First-principles data

At the r2SCAN+rVV10 level, Pnma SrHfO3(001) on Pm-3m NiAl(110) (remark: this method missed its lab check) shows a static permittivity of the film's bulk crystal along the normal of 25.9 and an electronic permittivity of the film's bulk crystal along the normal of 4.13.
According to r2SCAN+rVV10, the HfO$_2$ (001) (P4$_2$/nmc) (distorted by relaxation)/Ta (100) (Im$\bar{3}$m) interface (remark: this method missed its lab check) has a static permittivity of the film's bulk crystal along the normal of 16.9 and an electronic permittivity of the film's bulk crystal along the normal of 4.48.
At the r2SCAN+rVV10 level, the La$_2$O$_3$ (0001) (P$\bar{3}$m1)/TiN (100) (Fm$\bar{3}$m) interface (remark: this method missed its lab check) shows a static permittivity of the film's bulk crystal along the normal of 24.9 and an electronic permittivity of the film's bulk crystal along the normal of 4.42.
According to r2SCAN+rVV10, the La$_2$O$_3$ (0001) (P$\bar{3}$m1)/Al (100) (Fm$\bar{3}$m) interface (remark: this method missed its lab check) has a static permittivity of the film's bulk crystal along the normal of 24.9 and an electronic permittivity of the film's bulk crystal along the normal of 4.42.
At the r2SCAN+rVV10 level, the AlN (10$\bar{1}$0) (P6$_3$mc)/TiN (100) (Fm$\bar{3}$m) interface (remark: this method missed its lab check) shows a static permittivity of the film's bulk crystal along the normal of 7.74 and an electronic permittivity of the film's bulk crystal along the normal of 4.19.
At the r2SCAN+rVV10 level, the BaZrO$_3$ (110) (Pm$\bar{3}$m)/Cu (110) (Fm$\bar{3}$m) interface (remark: this method missed its lab check) shows a static permittivity of the film's bulk crystal along the normal of 50.1 and an electronic permittivity of the film's bulk crystal along the normal of 4.51.
At the r2SCAN+rVV10 level, the Ga$_2$O$_3$ (0001) (R$\bar{3}$c)/Mo (111) (Im$\bar{3}$m) interface (remark: this method missed its lab check) shows a static permittivity of the film's bulk crystal along the normal of 17.9 and an electronic permittivity of the film's bulk crystal along the normal of 3.95.
At the r2SCAN+rVV10 level, the HfO$_2$ (110) (Fm$\bar{3}$m) (distorted by relaxation)/WSi$_2$ (101) (I4/mmm) interface (remark: this method missed its lab check) shows a static permittivity of the film's bulk crystal along the normal of 31.9 and an electronic permittivity of the film's bulk crystal along the normal of 4.93.